Calculated properties

V3Mn4Sb in Im-3m by r²SCAN => site magnetic moment (max.) 3.43 Bohr magnetons, magnetization 0.58 T, abs((N_↑ − N_↓)/(N_↑ + N_↓)) at E<sub>F</sub> 91 %
Na<sub>3</sub>Pu<sub>2</sub>F<sub>12</sub> in P1 by r²SCAN (remark: the magnetic order is undecided) => site magnetic moment (max.) 3.48 Bohr magnetons, magnetization 0.37 T, energy gain of the FM state over the most stable alternative spin configuration 0.0 meV per magnetic atom
As2O3 in Fdd2, gap: HSE06, wavelength: 589, thickness: 500 by an independent-particle absorption spectrum (r²SCAN+rVV10, shifted to HSE06's gap) => calculated offset of the absorption edge above E<sub>g</sub> 0.01 eV, polarization anisotropy of the absorption onset 0.51 eV, absorption coefficient at 589 nm 0.00 per μm, photovoltaic efficiency limit for an absorber thickness of 500 nm 0.0 %, RI at 589 nm 1.93, birefringence (λ = 589 nm) 0.140 [measured: As2O3 (claudetite): refractive index = 1.92 (at 589 nm, anisotropic crystal); As2O3 (claudetite, P21/c): size of the birefringence = 0.14 (greatest minus least index)]
CoAlBO<sub>4</sub> in I-4 by r²SCAN+U => magnetization M 0.0 μB per atom
Mn7Cl12 in R-3 by r²SCAN => magnetization M 0.0 μB per atom
KCu<sub>2</sub>MnO<sub>6</sub> in Cmcm by r²SCAN+U => magnetization M 0.0 μB per atom
Cd<sub>2</sub>O(OH)<sub>2</sub> in P-3m1 by r²SCAN+D3 => volume per atom 11 A^3/atom
Na<sub>2</sub>W<sub>4</sub>O<sub>13</sub> in I-4m2 by r²SCAN+rVV10 => calculated density 6.38 g/cm³, E<sub>coh</sub> 6.15 eV per atom